- AgAlTe2 (P3m1, #156): DFT-PBEsol shear modulus (Hill average) 16.62 GPa, Young's modulus (Hill average) 45.48 GPa, elastic constant C11 77.68 GPa, elastic constant C12 42.30 GPa, elastic constant C13 40.94 GPa, elastic constant C33 125.0 GPa
- Na4AuCl3 (Pm-3m, #221): PBEsol0 calculated smallest direct gap 4.827 eV
- BaAgCl6 (R-3m, #166): DFT-HSE06 (remark: without LO-TO splitting) top optical phonon 252 cm-1
- HfIrCoAl (F-43m, #216): DFT-PBEsol volume 14.5 Å³/atom
- Ta2ZnAl (Amm2, #38): BEEF-vdW energy of formation -0.11 eV/atom
- Ru4NiPt3P4 (P-43m, #215): DFT-r2SCAN energy of formation -0.53 eV/atom
- GaAl2P2Sb (Imm2, #44): DFT-r2SCAN mean electron mass 0.20 m_e
- HfZr2 (P6/mmm, #191): DFT-HSE06 volume 22.7 Å³/atom
- Au3Zn (Cmmm, #65), same cell size and shape as Au3Ag: MS-PBEl density of states within about 0.2 eV of the Fermi level 0.275 states/eV per atom
- Sc2PBi (P6_3/mmc, #194), under an applied pressure of 0.5 GPa: HISS calculated band gap 0.00 eV
- Na2LaBiSe2S2 (P2/m): DFT-PBEsol mean electronic relative permittivity 7.155, long-wavelength refractive index (mean over directions) 2.675
- ordered In0.75Ga0.25Se (R3m, #160), -1.5% equibiaxial strain in (0001): r2SCAN+D3(BJ)-ATM calculated smallest direct gap 1.113 eV